DFT results

compound	system	method	remark	298 K enthalpy referenced to the isolated reactants [kJ/mol]
reactant complex of the gas-phase abstraction Ir(MeCp)(cod) + H → Ir(cyclo[C(CH2)CHCHCHCH])(cod) + H2	doublet; cod: 1,5-cyclooctadiene	PW6B95-D3(BJ)//ωB97X-D3(BJ)	not checked against measurements	-0.9
reactant complex of the gas-phase reaction Hf(N(CH3)2)3Cp + SiH3OH → Hf(N(CH3)2)2(OSiH3)Cp + HN(CH3)2	singlet; second reactant: a molecular model of a lone silanol, in its smallest model; surface modeled: silica	PBE0-D3(BJ)//ωB97X-D3(BJ)	not checked against measurements	-51.7
intermediate of the gas-phase ligand exchange IrCp(CO)2 + AlH3 → IrH(CO)2 + AlH2Cp	total spin 0, having both the existing and the new bonds	r2SCAN-D4//ωB97X-D3(BJ)	not checked against measurements	-76.9
product complex of the gas-phase reaction Si(OCH3)3(CH2CH2CH3) + Si(NH2)4 → Si(NH2)3(NHSi(OCH3)2(CH2CH2CH3)) + CH3OH	singlet; second reactant: a molecular model of an amino group; surface modeled: silicon nitride	ωB97M-V//ωB97X-D3(BJ)	not checked against measurements	-3.3
pre-reaction complex of the gas-phase ligand exchange Al(CH3)2Cl + SiH3N(CH3)2 → Al(N(CH3)2)(CH3)Cl + SiH3CH3	singlet state	r2SCAN-D4//ωB97X-D3(BJ)	not checked against measurements	-109.3
intermediate of the gas-phase oxidative addition Rh(C2H4)Cp + H2 → RhH2(C2H4)Cp	total spin 0, having both the existing and the new bonds	ωB97M-V//ωB97X-D3(BJ)	not checked against measurements	-100.0
the reactant complex of the gas-phase oxidative addition Ir(C2H4)(acac) + HCl → IrH(C2H4)(acac)Cl	singlet; acac: acetylacetonate	PBE0-D3(BJ)//ωB97X-D3(BJ)	not checked against measurements	-94.3
product complex for the gas-phase ligand-exchange reaction InF3 + Si2H6 → InHF2 + SiH3SiH2F	singlet state	ωB97M-V//ωB97X-D3(BJ)	not checked against measurements	-164.8
the reactant complex of the gas-phase ligand exchange NbCl5 + SiH3N(CH3)2 → Nb(N(CH3)2)Cl4 + SiH3Cl	singlet	PBE0-D3(BJ)//ωB97X-D3(BJ)	not checked against measurements	-71.6
reactant complex of the gas-phase protolysis Ni(tmeda)Cl2 + HCOOH → Ni(tmeda)(HCOO)Cl + HCl	triplet; tmeda: tetramethylethylenediamine	PBE0-D3(BJ)//ωB97X-D3(BJ)	not checked against measurements	-61.5
product complex of the gas-phase protolysis Ni(CH2CHCH2)Cp + HCl → NiCpCl + CH3CHCH2	singlet state	PBE0-D3(BJ)//ωB97X-D3(BJ)	not checked against measurements	-96.1
pre-reaction complex of the gas-phase silylation CuCl + SiH4 → Cu(SiH3) + HCl	singlet state	PW6B95-D3(BJ)//ωB97X-D3(BJ)	not checked against measurements	-87.4
reactant-complex minimum on the gas-phase potential energy surface for HfCl4 + Si(NH2)(OSiH3)3 → Hf(NHSi(OSiH3)3)Cl3 + HCl	singlet; second reactant: a molecular model of an amino group on oxide; surface modeled: silicon oxynitride	r2SCAN-D4//ωB97X-D3(BJ)	not checked against measurements	-108.2
intermediate of the gas-phase ligand exchange Al(N(CH3)2)3 + AlH3 → AlH(N(CH3)2)2 + AlH2(N(CH3)2)	total spin 0, having both the existing and the new bonds	ωB97M-V//ωB97X-D3(BJ)	not checked against measurements	-170.2
reactant complex of the gas-phase protolysis Co(acac)2 + HCOOH → Co(HCOO)(acac) + Hacac	quartet; Hacac: acetylacetone (enol), acac: acetylacetonate	PW6B95-D3(BJ)//ωB97X-D3(BJ)	not checked against measurements	-44.7
the reactant complex of the gas-phase ligand exchange Pt(acac)2 + AlCl3 → Pt(acac)Cl + Al(acac)Cl2	singlet; acac: acetylacetonate	r2SCAN-D4//ωB97X-D3(BJ)	not checked against measurements	-116.8
the reactant complex of the gas-phase abstraction MoO2F2 + CH3 → MoO2F + CH3F	doublet	r2SCAN-D4//ωB97X-D3(BJ)	not checked against measurements	-11.2
gas-phase MoBr4···Si2H6 adduct formed prior to ligand exchange to MoHBr3 and SiH3SiH2Br	triplet spin state	ωB97M-V//ωB97X-D3(BJ)	not checked against measurements	-11.1
the product complex of the gas-phase ligand exchange TaBr5 + AlCl3 → TaBr4Cl + AlBrCl2	singlet	PW6B95-D3(BJ)//ωB97X-D3(BJ)	not checked against measurements	-103.0
product complex for the gas-phase ligand-exchange reaction NbI5 + AlH(CH3)2 → NbHI4 + Al(CH3)2I	singlet state	ωB97M-V//ωB97X-D3(BJ)	not checked against measurements	-150.8
reactant complex of the gas-phase ligand exchange Nb((CH3)3CN)(N(CH3)2)3 + BH3 → NbH((CH3)3CN)(N(CH3)2)2 + BH2N(CH3)2	singlet state	PW6B95-D3(BJ)//ωB97X-D3(BJ)	not checked against measurements	-165.4
complexed product pair [HfCl3···SiCl(OSiH3)3] from the reaction of HfCl4 with Si(OSiH3)3 in the gas phase	doublet; second reactant: a molecular model of an E′ centre, which is a threefold Si with an unpaired electron; surface modeled: silica	PBE0-D3(BJ)//ωB97X-D3(BJ)	not checked against measurements; strong spin-orbit coupling is left out	-50.3
gas-phase IrF6···Si2H6 adduct formed prior to ligand exchange to IrHF5 and SiH3SiH2F	quartet state	ωB97M-V//ωB97X-D3(BJ)	not checked against measurements; strong spin-orbit coupling is left out	-83.0
product complex for the gas-phase ligand-exchange reaction Si(CH3)4 + BH3 → SiH(CH3)3 + BH2CH3	singlet state	r2SCAN-D4//ωB97X-D3(BJ)	not checked against measurements	-52.0